First-principles data

With r2SCAN+U+rVV10, we obtain for SnFe2TlCl8 [P1] a mean Bader atomic volume of thallium of 31.4 Å³, a mean Bader atomic volume of iron of 11.8 Å³, a mean Bader atomic volume of tin of 26.1 Å³ and a mean Bader atomic volume of chlorine of 31.4 Å³. Calculations on KNa2ZnF5 [Immm] with r2SCAN yield a distance to the convex hull of 44 meV atom⁻¹, a cohesive energy E_c of 3.83 eV/atom and a mass per unit volume of 3.30 g/cc. With r2SCAN, we obtain for ordered CaNi2Sb0.5As1.5 [P-4m2] a worst-axis resistivity scaling figure of merit ρ_0 × λ of 21.1 ×10⁻¹⁶ Ω m². Calculations on C11H13F3O7 [P2_1] with r2SCAN+rVV10 yield a calculated minimum direct energy gap of 5.64 eV. Calculations on Ti4ZnC2Bi [P-6m2] with r2SCAN yield an Im ε_inter at ħω = 0.5 eV of 87, an Im ε_inter at ħω = 0.75 eV of 66, an Im ε_inter at ħω = 1 eV of 37, an Im ε_inter at ħω = 1.25 eV of 25, an Im ε_inter at ħω = 1.5 eV of 24 and an Im ε_inter at ħω = 2 eV of 17. With r2SCAN, we obtain for Mn2S3 [R-3] a magnetic moment of 0.00 μB per atom. Calculations on ErNa2SbS4 [P2/m] with r2SCAN yield an electron DOS effective mass of 0.70 mₑ, a conduction-band effective DOS at 300 K of 1.5e+19 per cm³, an E_CB2 − E_CB1 of 0.57 eV, a valence-band hole effective mass of 0.61 mₑ, a DOS effective mass m*_DOS (holes) of 0.96 mₑ and a 300 K effective density of valence-band states N_V of 2.4e+19 per cm³. With r2SCAN+rVV10, we obtain for PuSc2Rb3Se6 [C2/m] a calculated minimum direct energy gap of 0.95 eV and a calculated fundamental gap including spin–orbit effects of 0.79 eV. Calculations on Dion–Jacobson Nb2BiRbO7 with r2SCAN yield an electron DOS effective mass of 2.5 mₑ, a conduction-band effective DOS at 300 K of 9.9e+19 per cm³, an E_CB2 − E_CB1 of 0.00 eV, a valence-band hole effective mass of 8.2 mₑ, a DOS effective mass m*_DOS (holes) of 11 mₑ and a 300 K effective density of valence-band states N_V of 9.7e+20 per cm³. With r2SCAN+rVV10, we obtain for Ni(IO3)2·2H2O [Pbca] a H–O nearest-neighbor distance of 0.98 angstrom, an I–O nearest-neighbor distance of 1.81 angstrom and a Ni–O nearest-neighbor distance of 2.03 angstrom. With r2SCAN, we obtain for FrPd2O3 [R-3m] a distance to the convex hull of 0.0 meV atom⁻¹, a mass per unit volume of 6.93 g/cc and a SOC-corrected formation energy of -0.850 eV/atom. Calculations on NiY4SeS2 [P2/m] with r2SCAN yield a single-crystal elastic constant C44 of 57.1 GPa, a single-crystal elastic constant C55 of 44.2 GPa, a single-crystal elastic constant C66 of 45.5 GPa, a single-crystal elastic constant C15 of -12.0 GPa, a single-crystal elastic constant C25 of 18.7 GPa and a single-crystal elastic constant C35 of -2.1 GPa. With r2SCAN, we obtain for Zn4Rh2Ni [I4/mmm] an optical dielectric constant (real part, 633 nm) of -7.8 and an optical dielectric constant (imaginary part, 633 nm) of 21. Calculations on CrCmO4Cl [C2/m] with r2SCAN yield a m_e* of 3.10 mₑ. Calculations on ordered MoSe0.5S1.5 [P3m1] with r2SCAN+rVV10 yield a linear pressure coefficient of E_g of -32.1 meV/GPa, a calculated hydrostatic deformation potential of the gap (dE_g/dlnV) of 1.30 eV, a calculated V(∂E_g^dir/∂V) of -1.21 eV and a bulk modulus of 40.5 GPa. With r2SCAN, we obtain for Cs2Pb3F8 [C2/m] a mean Bader atomic volume of cesium of 37.7 Å³, a mean Bader atomic volume of lead of 23.3 Å³ and a mean Bader atomic volume of fluorine of 18.4 Å³. Calculations on CoLi6OF6 [C2/m] with r2SCAN+U shifted to the HSE06 gap yield a static index of refraction (electronic only) of 1.52, a high-frequency dielectric constant of 2.31, a real part of the complex refractive index at 589 nm of 1.54, a long-wavelength birefringence of 0.086, a refractive-index anisotropy at 589 nm of 0.100 and an Abbe number (ν_d) of 48. With r2SCAN, we obtain for Fe9Nb2Y [R-3m] a 4d-projected electron count per Y site in the occupied bands of 2.4, an Y 4d-band center vs. E_F (occupied states) of -2.43 eV, a 4d-projected electron count per Nb site in the occupied bands of 4.3, a Nb 4d-band center vs. E_F (occupied states) of -2.56 eV, a 3d-projected electron count per Fe site in the occupied bands of 6.8 and a Fe 3d-band center vs. E_F (occupied states) of -2.51 eV. With HSE06, we obtain for AcRbSiS4 [P2_1/m] a calculated minimum direct energy gap of 3.95 eV, a calculated fundamental gap including spin–orbit effects of 3.93 eV and a calculated lowest direct bandgap including spin-orbit interaction of 3.95 eV. Calculations on NiAuZn [P21/m] with r2SCAN yield an optical dielectric constant (real part, 633 nm) of -2.7 and an optical dielectric constant (imaginary part, 633 nm) of 21. Calculations on ZnSeO4 [I-4] with r2SCAN yield a valence-band separation E_v1 − E_v2 of 0.09 eV. With r2SCAN+rVV10, we obtain for Cs2KAsCl6 [Fm-3m] a valence-band separation E_v1 − E_v2 of 0.91 eV. Calculations on NaCd2AlS4 [I-42m] with HSE06 yield a calculated minimum direct energy gap of 3.11 eV and a calculated fundamental gap including spin–orbit effects of 3.06 eV. Calculations on Pd2Ta [Immm] with r2SCAN yield an absorption cross section per unit volume of a small sphere in water from 400 to 700 nm of 11 μm²/μm³ and an absorption cross section per unit volume of a small sphere in water from 700 to 1350 nm of 5.4 μm²/μm³. With r2SCAN, we obtain for Ba5La [P2/m] an average Bader charge of Ba of 0.25 e and an average Bader charge of La of -1.23 e. Calculations on Mg2TlIn [R-3m] with r2SCAN yield a plasma frequency ω_p of 7.63 eV, a v_F,rms of 12.4 ×10⁵ m/s, a λ × ρ_0 of 11.1 ×10⁻¹⁶ Ω m², a lowest plasma frequency ω_p of 6.69 eV, a largest principal plasma frequency of 8.06 eV and a ρ × λ (best axis) of 10.4 ×10⁻¹⁶ Ω m². Calculations on Mo9W2 [C2/m] with r2SCAN yield an unscreened Drude ħω_p of 7.85 eV, a minimum unscreened ħω_p over polarizations of 7.70 eV, a lowest plasmon frequency of 11.02 eV, an opaque-surface solar absorptance α_sol of 34 %, a luminous transmittance T_lum for a 10 nm thin film of 14 % and a bandwidth of hyperbolic dispersion of 0.00 eV. With r2SCAN, we obtain for Au3Pd2Mn [Fddd] a Pd–Au nearest-neighbor distance of 2.82 angstrom, a distance between nearest gold atoms of 2.83 angstrom and a Mn–Au nearest-neighbor distance of 2.83 angstrom. Calculations on KFr4P4 [Cm] with HSE06 yield a max abs(m) in P atomic spheres of 0.11 μB. With r2SCAN, we obtain for TcK4O5 [I4] a Tc–O nearest-neighbor distance of 1.75 angstrom and a K–O nearest-neighbor distance of 2.61 angstrom. With r2SCAN+rVV10, we obtain for PdLaSb [P6_3/mmc] an average volume per atom of 25.2 Å3/atom. With HSE06, we obtain for ReRbF6 [R-3m] a calculated minimum direct energy gap of 1.83 eV.